Within PBE, ordered Mg0.5Zn0.5Se (No. 166) (uniaxially strained by +2% along [0001]) (remark: doubtful: the gap is so narrow that the bands may be inverted) is found to have an orientationally averaged effective hole mass (harmonic average) of 0.586 mₑ. A sheet of CdMnCl4 was studied in PBE (remark: doubtful), where its orientationally averaged effective hole mass (harmonic average) equals 1.429 mₑ. MoSSe (P3m1) (-0.75% biaxial strain in the (0001) plane) was studied in PBE+D3(BJ), where its orientationally averaged effective hole mass (harmonic average) equals 0.888 mₑ, its E_strained − E_unstrained equals 1.807 meV/atom and its direction-averaged in-plane stress σ_ip (positive for tension) equals -1.935 GPa. Within PBEsol, PbGeTi2O6 (No. 123) (under 5 GPa) is found to have an orientationally averaged effective hole mass (harmonic average) of 0.398 mₑ. HfNF (No. 216) was studied in PBE (remark: doubtful), where its orientationally averaged effective hole mass (harmonic average) equals 1.299 mₑ. Within LDA, ordered LuIn0.5Ga0.5O3 (No. 164) (remark: doubtful) is found to have an orientationally averaged effective hole mass (harmonic average) of 0.597 mₑ. cubic indium sesquioxide (ε_biax = -3% in the (001) plane, all other strains zero) was studied in r2SCAN (remark: doubtful), where its orientationally averaged effective hole mass (harmonic average) equals 3.067 mₑ. Within vdW-DF-cx, ordered Mg0.5Zn0.5O (No. 8) is found to have an orientationally averaged effective hole mass (harmonic average) of 0.854 mₑ.